DFT results

Formula, Case, Theory, Remark, Result
MgF₂ (110) surface, "reaction MgCl2* → Mg vacancy + MgCl2(g) at a top Mg atom (originally bonded to 5 F), 1.58 nm² slab cell", HSE06-D3(BJ)//r2SCAN+rVV10, not checked against measurements; a state may be metastable, E_des of the etch product 4.56 eV
SiN(CH3)2 adsorbed on Si-terminated tetragonal MoSi2(112), -, rev-vdW-DF2, "some starts fell apart, so it may be short-lived", "q_ads (Bader) -0.33 e; work-function difference between the surface with and without the adsorbate, one adsorbate per 1.24 nm² -0.60 eV; highest harmonic vibrational frequency of the adsorbate 3017 cm-1"